{"formula": "NiAl", "sg": "Pm-3m", "case": "free-standing 1.42 nm thick (110) film, 7 atomic layers", "xc": "PBEsol on rescaled r2SCAN geometries", "remark": "not checked against measurements", "formation energy per atom relative to the parent bulk crystal at 0 K [eV atom⁻¹]": 0.188, "excess energy per unit nominal surface area at 0 K [J m-2]": 1.82}
{"formula": "aluminum", "sg": "Fm-3m, no. 225", "case": "suspended (111)-oriented film, 3.91 nm in thickness,, 17 monolayers", "xc": "r²SCAN", "remark": "not checked against measurements", "formation energy per atom relative to the parent bulk crystal at 0 K [eV atom⁻¹]": 0.047, "excess energy per unit nominal surface area at 0 K [J m-2]": 0.93}
{"formula": "CoSi", "sg": "P213", "case": "free-standing 0.98 nm diameter [111] nanowire, 54 atoms per repeat, as Co27Si27", "xc": "PBEsol on rescaled r2SCAN geometries", "remark": "not checked against measurements; partly reconstructed from the ideal cut", "formation energy per atom relative to the parent bulk crystal at 0 K [eV atom⁻¹]": 0.760, "excess energy per unit nominal surface area at 0 K [J m-2]": 2.82}
{"formula": "MoP", "sg": "P-6m2", "case": "free-standing 1.58 nm diameter [2-1-10] nanowire, 44 atoms per repeat, as Mo22P22", "xc": "RPBE on rescaled r2SCAN geometries", "remark": "not checked against measurements", "formation energy per atom relative to the parent bulk crystal at 0 K [eV atom⁻¹]": 0.487, "excess energy per unit nominal surface area at 0 K [J m-2]": 2.11}